Calculated properties

According to DFT-PBEsol, In3Se2 (R-3m) has a DOS near E_F (about ±0.2 eV) of 0.299 states/eV per atom. According to DFT-PBEsol, the (100) surface of CaLa2As2 (P4/mbm) (12.0 Å film) has a surface formation energy of 1.32 J m⁻². At the DFT-r2SCAN level, a gallium substitutional on aluminum in Fe5Al2Si (Fmmm) (on 1 of 8 sublattice sites) (remark: doubtful: the cells may be in different spin or electronic states, so their differences needn't come from the stated change) shows a DOS near E_F (about ±0.4 eV) of 0.595 states/eV per atom, a net spin magnetisation per cell of 0.003 μB and a largest on-site spin moment of 2.610 μB. According to DFT-r2SCAN, Ru3NiAl4 (Pmmm) has a lattice constant a of 3.014 Å, a unit-cell edge length b of 4.134 Å and a unit-cell parameter c of 8.295 Å.